{"compound": "amorphous SiO₂ surface carrying 4.1 × 10¹⁴ OH/cm²", "system": "band of the bend of OH bonded to Si (the highest in wavenumber of 3 such; one mode per cell) at the reacting site before the step O-H* + SiMe3(OEt) → O-SiMe2(OEt)* + CH4, simulation cell of 1.5 nm²", "method": "DFT (PBEsol)", "remark": "such values missed their lab check in r2SCAN+rVV10; one small patch, and a learned potential made the glass", "harmonic vibrational frequency [cm-1]": 1176}